Computed values

a-SiO₂ with an OH site density of 4.1 sites/nm², AlCl3 adsorbed, 1.45 nm² periodic slab model by r2SCAN+rVV10 (remark: one patch of a glass that a learned potential made; the reference surface relaxed to a lower form; the slab has a lower form) → d(Al_ads–O_surf), shortest 1.85 angstrom, d(Cl_ads–H_surf), shortest 2.28 angstrom, maximum adsorption-induced Al–Cl bond stretching in the molecule 4 %, net Bader charge of the adsorbed molecule 0.02 e